Task: estimate the HSE06 result for rhombohedral IrSc3O6 (space group R-3, no. 148) (elements: metals).
Answer: lowest antisite pair formation energy 1.28 eV